At the r2SCAN level, MgSr [Pm$\bar{3}$m] shows a V/N of 37.0 Å³ per atom.

According to r2SCAN, GeMo$_3$P$_2$Zr$_3$ [P$\bar{6}$2m] has a V/N of 16.5 Å³ per atom.

According to r2SCAN with independent particles and HSE06's gap, at 589 nm, F$_6$Hg$_3$Sn [P2$_1$/c] has a birefringence at 589 nm (if below the direct band gap) of 0.763 and a refractive index at 589 nm (for photon energies below the direct gap) of 2.06.

According to r2SCAN+rVV10, AlCH [P4/nmm] has a heat of formation of -0.10 eV/atom.

At the G0W0 with spin-orbit coupling level, Cs$_2$Se$_4$Te [Cmcm] shows a calculated E$_g$ of 1.98 eV.

At the r2SCAN level, AlNSr$_3$ [Pm$\bar{3}$m] shows a magnetic moment of 0.00 μB per atom.

At the r2SCAN+D4 level, BiSbSeS2 [P3m1] shows a crystal density of 5.89 g cm⁻³.

According to HSE06, NbO$_5$P [P1] has a calculated E$_g$ (direct) of 3.46 eV.

According to r2SCAN+rVV10, RbAgBr2 [Cmcm] has a V/N of 32.8 Å³ per atom.

At the r2SCAN+rVV10 level, InLaTe$_2$ [R$\bar{3}$m] shows a static dielectric constant κ of 23.2.

At the r2SCAN level, U2ScB6C3 [P6/mmm] shows a heat of formation of -0.59 eV/atom.

According to HSE06, monoclinic Bi2AlSe4Br [C2/m] has a calculated E$_g$ of 1.92 eV.

According to PET-OMAD, Reuss's bound at 300 K (on a structure that the potential relaxed and DFT didn't), Nb4SnB2S [P-6m2] has a MLIP-predicted bulk modulus (Reuss average) at room temperature of 151 GPa.

At the G0W0 from r2SCAN level, BaCl$_2$O$_4$ [Imm2] shows a smallest direct quasiparticle gap from G0W0 on top of r2SCAN of 5.11 eV and a lowest direct bandgap relative to the fundamental bandgap (one-shot GW from r2SCAN) of 0.00 eV.

At the PBEsol level, Cu$_3$GaIn$_2$ [P6/mmm] shows a magnetic moment of 0.00 μB per atom.

At the anisotropic Eliashberg theory in PBEsol level, Mo$_2$N$_2$Sr [P$\bar{3}$m1] shows a superconducting critical temperature T$_c$ (anisotropic Migdal–Eliashberg) of 0.3 K.